bare Ir(111) surface, band of the in-plane vibration of H bonded to three Ir (the lower in wavenumber of 2 such; one mode per cell) at the reacting site before the step NMe2* + H* → HNMe2 (earlier: HNMe2 dissociates at a bond to H), cell area 1.0 nm² by rev-vdW-DF2 (remark: not checked against measurements) → absolute IR intensity A per cell (E-field perpendicular to the surface) 0.0 km/mol
SiO2(101) (α-cristobalite, 4.9 single silanols/nm²), band of the symmetric C-H stretch of CH3 bonded to N (6 modes per cell) at the reacting site before the step O-Mo(NMe2)3* → O-MoH(NMe2)2* + MeN=CH2 (earlier: Mo(NMe2)4 binds at O-H and loses NMe2 as HNMe2), cell area 1.6 nm² by r2SCAN+rVV10 (remark: not checked against measurements) → absolute IR intensity A per cell (E-field perpendicular to the surface) 270 km/mol
Si(110) with adsorbed H covering the rest of the surface, band of the Si-H stretch of SiH2 bonded to Cl and Ge (the higher in wavenumber of 2 such; one mode per cell) at the reacting site after the step SiH2Cl2(g) → SiH2Cl* + Cl* (at two bonded surface atoms (bare Si and bare Ge)), cell area 1.3 nm² by DFT (PBEsol) (remark: not checked against measurements; the product may have lower forms; rough, from few k-points) → in-plane infrared intensity I_x + I_y per cell 210 km/mol
hydroxylated monoclinic HfO2(-111) with terminal and bridging OH densities of 2.3 and 2.3 nm⁻² respectively, band of the twist of CH2 bonded to C and Ga (mixed with the rock of CH3 bonded to C; the higher in wavenumber of 2 such; one mode per cell) at the reacting site after the step O-H* + GaEt3 → O-GaEt2* + C2H6, cell area 1.3 nm² by DFT (PBEsol) (remark: not checked against measurements; the product may have lower forms) → absolute IR intensity A per cell (E-field perpendicular to the surface) 0.5 km/mol
β-Si3N4(0001) with 6.0 NH2 and 6.0 NH per nm², band of the Si-N stretch of NH2 bonded to Si (mixed with the motion of the slab's own bonds; 4 modes per cell) at the reacting site before the step N-H* + HfCl4 → N-HfCl3* + HCl, 1.5 nm² cell by DFT (PBEsol) (remark: not checked against measurements; rough, from few k-points) → in-plane infrared intensity I_x + I_y per cell 400 km/mol
bare Ru(0001) surface, band of the rock of CH3 bonded to C (mixed with the O-C stretch of CH bonded to two C and O; the 2nd highest in wavenumber of 4 such; one mode per cell) at the reacting site after the step AlMe2(OiPr) → AlMe(OiPr)* + Me*, cell area 1.0 nm² by DFT (PBEsol) (remark: not checked against measurements; the product may have lower forms) → absolute IR intensity A per cell (E-field perpendicular to the surface) 9.3 km/mol
bare surface of amorphous InGaZnO4, band of the umbrella of CH3 bonded to two Zn (mixed with the umbrella of CH3 bonded to Ga; one mode per cell) at the reacting site after the step AlMe2* → AlMe* + Me* (earlier: AlMe3 monomer dissociates at its bond to Me), cell area 1.2 nm² by r2SCAN+rVV10 (remark: not checked against measurements; one small patch, and a learned potential made the glass; the product may have lower forms) → absolute IR intensity A per cell (E-field perpendicular to the surface) 2.1 km/mol
GaN(10-10) passivated with one NH2 group on every outermost Ga and one H atom on every outermost N, band of the bend of NH bonded to three Ga (the lower in wavenumber of 2 such; one mode per cell) at the reacting site before the step N-H* + HfCl4 → N-HfCl3* + HCl, cell area 1.0 nm² by DFT (PBEsol) (remark: not checked against measurements) → absolute IR intensity A per cell (E-field perpendicular to the surface) 0.1 km/mol